Simulation summary

When chalcopyrite AgGaSe2 (I-42d) is calculated with DFT (r2SCAN), the thermal expansion coefficient along the a axis at room temperature is 13.5 ppm/K, the thermal expansion coefficient along the b axis at room temperature is 13.5 ppm/K and the c-axis CTE at room temperature is -6.2 ppm/K. Measurements on AgGaSe2 (I-42d) find a linear thermal expansion coefficient of 7.1 10⁻⁶/K (300 K) and a linear thermal expansion coefficient of -15 10⁻⁶/K (single crystal, along c).